First-principles data

With PBEsol, we obtain for Na2Te [Fm-3m] a density of 3.020 g/cm³, a mean distance to the nearest neighbour of 3.141 Å, a lattice constant a of 7.255 Å and a mean distance from the Te site to its 8 nearest neighbours of 3.141 Å. In the lab, it shows a density of 2.9 g/cm³ and a = 7.329 Å (antifluorite).